Simulation summary

The (10-10) surface plane of hexagonal ordered Ge₀.₇₅Si₀.₂₅ (space group P6₃mc, No. 186) (13.7 Å film, hydrogen-capped) was studied in DFT (LDA), where its ionization potential equals 4.39 eV.
Within PBE0, WTeMo2O12 (space group P4) (remark: doubtful: it includes the strain energy of another functional's geometry) is found to have an energy of mixing from WMoO6 and TeMoO6 in the P4cc structure of 12.31 meV/atom.
Within HSE06@PBE, the (010) surface plane of orthorhombic ordered Ge₀.₅Si₀.₅O₂ (space group Cmmm, No. 65) (6.1 Å film) is found to have an ionization potential of 9.31 eV.
A neutral titanium vacancy defect (Vac_Ti) in L21-Ni₂TiAl (32-atom cell, from the pure elements) was studied in DFT-PBEsol, where its defect formation energy equals 2.86 eV.